Calculated properties

According to r²SCAN+rVV10, BaCaZnSb2 (Cmc21) (at 300 K) has a median mean free path of heat carriers of 18 nm, a median group velocity vg of the heat carriers of 1.7 km s⁻¹ and a median relaxation time of heat-carrying phonons of 9.7 ps.
At the r²SCAN+rVV10 level, AgGa5Se8 (P-42m) shows a u_rms,∥c(Ag, 298 K) of 0.144 Å, an Ag RMS displacement ⊥ c at 298 K of 0.168 Å, a u_rms,∥c(Ga, 298 K) of 0.112 Å, a Ga RMS displacement ⊥ c at 298 K of 0.104 Å, a u_rms,∥c(Se, 298 K) of 0.106 Å and a Se RMS displacement ⊥ c at 298 K of 0.108 Å.